Simulation summary

Formula & Symmetry & Case & Functional & Remark & ΔEB(C 1s) relative to the perfect crystal (initial state, mean of 9 atoms 3.1 Å from the defect centre) [eV] & ΔEB(C 1s) relative to the perfect crystal (initial state, mean of 3 atoms 3.2 Å from the defect centre) [eV] \\
\hline
4H-silicon carbide & P6₃mc & P_C, polytype 4H, defect charge +1, C position with 4-fold Si coordination at 1.89 Å & r2SCAN & such values missed their lab check & 0.46 & 0.48 \\